Calculated properties

W diffusion along the Σ11 (332)[1-10] symmetric tilt grain boundary in bcc Mo by DFT (r2SCAN) (remark: this method missed its lab check) -> energy of substitutional W relative to the lowest-energy W configuration there 0.00 eV, relative stability of the W_Mo–V_Mo pair (energy above the most stable W state there) 1.79 eV, energy of the W interstitial/interstitialcy relative to the lowest-energy W configuration there 2.33 eV